Computed values

When cubic boron arsenide is calculated with an optimally tuned hybrid (PBE-based, with a spin-orbit correction), the theoretical energy difference ΔEg between the smallest direct and fundamental band gaps using the optimally tuned (OT) hybrid is 2.19 eV.
When monoclinic Mg2SnS4 (P2/m) is calculated with r2SCAN+rVV10, the net magnetic moment μ is 0.00 μB/atom.